DFT results

- AbA–BcB stacking of bilayer WSSe with its Se-W-S sheets in Se-to-Se contact, stacking sequence read from the bottom up, capital letters denote anions: rev-vdW-DF2 (remark: not checked against measurements) energy of the valence band top measured from the vacuum level above -5.909 eV, conduction band minimum relative to the top vacuum level -4.475 eV
- 4-layer MoS2 with AbA BcB CaC BcB stacking, stacking sequence read from the bottom up, capital letters denote anions: HSE06 on r2SCAN+rVV10 geometries (remark: not checked against measurements) Γ-point valence band edge referenced to the upper vacuum level -5.755 eV, contribution of layer 1 from the bottom to the valence band maximum 6 %, contribution of layer 2 from the bottom to the valence band maximum 35 %, contribution of layer 3 from the bottom to the valence band maximum 46 %, contribution of layer 4 from the bottom to the valence band maximum 12 %, vacuum-aligned CBM at K (top-side vacuum reference) -4.262 eV
- 5-layer stack of WS2 in AbA BcB CaC AcA CaC stacking, stacking sequence read from the bottom up, capital letters denote anions: DFT (LDA) (remark: not checked against measurements) energy of the valence band top measured from the vacuum level above -5.309 eV, conduction band minimum relative to the top vacuum level -4.371 eV
- 3-layer stack of GaSe in AbbA BccB AbbA stacking, stacking sequence read from the bottom up, capital letters denote anions: rev-vdW-DF2 (remark: not checked against measurements) energy of the valence band top measured from the vacuum level above -5.501 eV, conduction band minimum relative to the top vacuum level -4.358 eV
- ZrSe2(1L)/In2S3(1L) stack (polar In2S3, α-In2Se3 prototype), 1×1 ZrSe2 on the tetrahedral side of a 1×1 polar layer strained to match, P toward ZrSe2: rev-vdW-DF2 (remark: not checked against measurements) energy of the valence band top measured from the vacuum level above -5.552 eV, conduction band minimum relative to the top vacuum level -5.361 eV
- WSe2 (bottom)/MoSSe (top) bilayer with stacking sequence AbA BcB and S-Mo-Se planes in ascending order, bottom-up stacking notation, uppercase anions, strained into a commensurate 1×1 cell: rev-vdW-DF2 with spin-orbit coupling (remark: not checked against measurements) E_VBM(K) − E_vac (top side) -4.532 eV, contribution of layer 1 from the bottom to the valence band maximum 100 %, contribution of layer 2 from the bottom to the valence band maximum 0.00 %, vacuum-aligned CBM at K (top-side vacuum reference) -4.024 eV, fraction of the CBM state localized on layer 1 from the bottom 0.00 %, fraction of the CBM state localized on layer 2 from the bottom 100 %
- monolayer GaS on a polar monolayer of CuInP2S6, √3×√3 on 1×1 cells, rotated by 30°, the polar layer strained to fit, the polar layer's dipole away from GaS, which lies on its side without the Cu: rev-vdW-DF2 (remark: not checked against measurements) energy of the valence band top measured from the vacuum level above -6.353 eV, conduction band minimum relative to the top vacuum level -5.109 eV
- an α-In2Se3-type monolayer of Ga2Se3, at -4% biaxial strain, relaxed from a polar start, fourfold metal below and sixfold above: r2SCAN+rVV10 (remark: not checked against measurements) valence band maximum at 0.23 of the way from Γ to M relative to the upper vacuum level -5.979 eV, CB edge position (M point) vs. top vacuum level -4.744 eV
- anti-aligned HfSe2 bilayer in the AbC AcB registry, stacking sequence read from the bottom up, capital letters denote anions: r2SCAN+rVV10 (remark: not checked against measurements) Γ-point valence band edge referenced to the upper vacuum level -5.837 eV, contribution of layer 1 from the bottom to the valence band maximum 78 %, contribution of layer 2 from the bottom to the valence band maximum 22 %, CB edge position (M point) vs. top vacuum level -4.971 eV, fraction of the CBM state localized on layer 1 from the bottom 2 %, fraction of the CBM state localized on layer 2 from the bottom 98 %
- anti-aligned PtSe2 bilayer in the AbC AcB registry, stacking sequence read from the bottom up, capital letters denote anions: rev-vdW-DF2 with spin-orbit coupling (remark: not checked against measurements) VBM energy at 0.24 of the way from Γ to K, with the vacuum level above the slab set to zero -5.152 eV, contribution of layer 1 from the bottom to the valence band maximum 54 %, contribution of layer 2 from the bottom to the valence band maximum 46 %, CBM with respect to the top-surface vacuum level (at 0.50 of the distance from Γ to M) -4.725 eV, fraction of the CBM state localized on layer 1 from the bottom 43 %, fraction of the CBM state localized on layer 2 from the bottom 57 %
- 3-layer stack of BN in Ab Bc Cb stacking, stacking sequence read from the bottom up, capital letters denote anions: rev-vdW-DF2 with spin-orbit coupling (remark: not checked against measurements) E_VBM(K) − E_vac (top side) -5.900 eV, contribution of layer 1 from the bottom to the valence band maximum 100 %, contribution of layer 2 from the bottom to the valence band maximum 0.00 %, contribution of layer 3 from the bottom to the valence band maximum 0.00 %, CB edge position (M point) vs. top vacuum level -1.700 eV, fraction of the CBM state localized on layer 1 from the bottom 14 %
- bilayer of MoSSe (S-Mo-Se from the bottom) in AbA CbC stacking, stacking sequence read from the bottom up, capital letters denote anions: DFT (LDA) (remark: not checked against measurements) energy of the valence band top measured from the vacuum level above -4.810 eV, conduction band minimum relative to the top vacuum level -3.837 eV